{"compound": "Eu₃GaP₃", "space_group": "Cmce, no. 64", "method": "r2SCAN+rVV10", "average Bader charge of Eu [e]": 1.38, "average Bader charge of Ga [e]": 0.57, "average Bader charge of P [e]": -1.57}
{"compound": "V₃Ru₄Si", "space_group": "R-3m, no. 166", "method": "r2SCAN", "Drude plasma frequency [eV]": 2.88, "v_F,rms [×10⁵ m/s]": 2.47, "resistivity–mean free path product (ρλ) [×10⁻¹⁶ Ω m²]": 16.0, "lowest plasma frequency ω_p [eV]": 1.93, "max. plasma freq. [eV]": 3.25, "ρ × λ (best axis) [×10⁻¹⁶ Ω m²]": 12.9}
{"compound": "Hf₆Zn₇", "space_group": "R-3m, no. 166", "method": "r2SCAN", "enthalpy of formation [eV/atom]": -0.26}
{"compound": "MnAu₂Sn₆", "space_group": "Immm, no. 71", "method": "r2SCAN", "remark": "metallic, and in good metals electrons carry most of the heat", "bulk modulus divided by modulus of rigidity": 4.54, "compressional wave velocity [km s⁻¹]": 3.12, "transverse elastic wave velocity v_t [km s⁻¹]": 1.29, "Debye sound velocity v_D [km s⁻¹]": 1.46, "Debye temp. [K]": 149, "minimum lattice thermal conductivity κ_min [W/m-K]": 0.37}
{"compound": "Y₂ScCu", "space_group": "Imm2, no. 44", "method": "r2SCAN", "calculated E_g [eV]": 0.00}
{"compound": "Sr3Mg2In3", "space_group": "Cmcm", "method": "r2SCAN", "In 5s orbital occupancy per atom": 1.6, "centre of gravity of the occupied In 5s states with respect to the Fermi energy [eV]": -5.26, "In 5p orbital occupancy per atom": 3.3, "centre of gravity of the occupied In 5p states with respect to the Fermi energy [eV]": -1.29}
{"compound": "C₉H₉NO₅S", "space_group": "P-1, no. 2", "method": "r2SCAN+rVV10", "E_hull [meV atom⁻¹]": 201, "cohesive energy [eV/atom]": 4.94, "calculated density [g/cc]": 1.75}
{"compound": "Zn4Ga3", "space_group": "Immm", "method": "r2SCAN", "Fermi-level DOS projected onto Zn 3d orbitals (per eV per Zn atom)": 0.011, "Fermi-level DOS projected onto Ga 4s orbitals (per eV per Ga atom)": 0.12, "Fermi-level DOS projected onto Ga 4p orbitals (per eV per Ga atom)": 0.32}
{"compound": "Pd₄Au₂Zn₃", "space_group": "C2/m, no. 12", "method": "r2SCAN", "Fermi-level DOS projected onto Pd 4d orbitals (per eV per Pd atom)": 0.24, "Fermi-level DOS projected onto Au 5d orbitals (per eV per Au atom)": 0.082, "Fermi-level DOS projected onto Zn 3d orbitals (per eV per Zn atom)": 0.008}
{"compound": "FrBiTe₂", "space_group": "R-3m, no. 166", "method": "r2SCAN+rVV10 shifted to the HSE06 gap", "n_⊥c (λ = 589 nm)": 5.04, "refractive index at 589 nm for light polarized along c": 3.81}
{"compound": "Ba₂CdSe₃", "space_group": "Pnma, no. 62", "method": "r2SCAN+rVV10", "E_hull [meV atom⁻¹]": 0.0, "cohesive energy [eV/atom]": 4.18, "calculated density [g/cc]": 5.56}
{"compound": "Nb3NiSi3", "space_group": "C2/m", "method": "r2SCAN", "single-crystal elastic constant C46 [GPa]": 7.1}
{"compound": "K₄AuICl₂", "space_group": "P2/m, no. 10", "method": "r2SCAN", "r2SCAN gap without SOC [eV]": 3.46}
{"compound": "VWMo4", "space_group": "Cmmm", "method": "r2SCAN", "worst-axis ρ_0λ [×10⁻¹⁶ Ω m²]": 8.72}
{"compound": "Zn2(TeO3)F2", "space_group": "Pnma", "method": "r2SCAN", "principal EFG component V_zz at the Zn site [×10²¹ V/m²]": -3.10, "electric field gradient asymmetry η at the zinc nucleus": 0.79, "Zn NQCC (absolute value) [MHz]": 9.16, "Zn NQR frequency ν_NQR (highest line) [MHz]": 2.51, "principal EFG component V_zz at the Te site [×10²¹ V/m²]": -48.1, "electric field gradient asymmetry η at the tellurium nucleus": 0.01}
{"compound": "Y₂NiCoO₆", "space_group": "P2₁/c, no. 14", "method": "r2SCAN+U", "single-crystal elastic constant C11 [GPa]": 283, "single-crystal elastic constant C12 [GPa]": 157, "single-crystal elastic constant C13 [GPa]": 127, "single-crystal elastic constant C22 [GPa]": 270, "single-crystal elastic constant C23 [GPa]": 149, "single-crystal elastic constant C33 [GPa]": 308}
{"compound": "CaAuIn", "space_group": "P-6m2, no. 187", "method": "r2SCAN", "avg. Bader vol. (Ca) [Å³]": 14.3, "avg. Bader vol. (Au) [Å³]": 31.3, "avg. Bader vol. (In) [Å³]": 27.1}
{"compound": "La₂TiIr₄P₃", "space_group": "P-4m2, no. 115", "method": "r2SCAN", "shortest Ir–P bond length [Å]": 2.39, "shortest Ti–Ir bond length [Å]": 2.49, "shortest La–P bond length [Å]": 3.12}
{"compound": "Fe₂As₃", "space_group": "R-3c, no. 167", "method": "HSE06", "calculated E_g [eV]": 0.00}
{"compound": "La₆AuZn₅", "space_group": "Immm, no. 71", "method": "r2SCAN", "reflectivity (450 nm) [%]": 62, "reflectivity (550 nm) [%]": 64, "reflectivity (633 nm) [%]": 58, "reflectivity (650 nm) [%]": 58}
{"compound": "NaLiMn₂F₆", "space_group": "R3, no. 146", "method": "r2SCAN+U", "magnetic Curie temperature [K]": 51, "mean-field transition temperature T_MF [K]": 70, "Curie-Weiss temperature θ_CW [K]": -69, "total magnon bandwidth W_mag [meV]": 7.3}
{"compound": "BaCoZn₂Ga", "space_group": "P4/mmm, no. 123", "method": "r2SCAN", "worst-axis ρ_0λ [×10⁻¹⁶ Ω m²]": 64.2}
{"compound": "Ca6Ag2Zn", "space_group": "Fmmm", "method": "r2SCAN", "reflectivity (450 nm) [%]": 50, "reflectivity (550 nm) [%]": 77, "reflectivity (633 nm) [%]": 81, "reflectivity (650 nm) [%]": 81}
{"compound": "MnIn2SnO6", "space_group": "R3", "method": "r2SCAN+U shifted to the HSE06 gap", "calculated absorption onset relative to the band gap [eV]": 1.27, "photon energy at which the direct absorption coefficient reaches 10 μm⁻¹ [eV]": 4.14, "optical absorption coefficient for vertical transitions at a wavelength of 589 nm [per μm]": 0.39, "ideal solar cell efficiency η (thickness L = 0.5 μm, direct absorption) [%]": 10.3}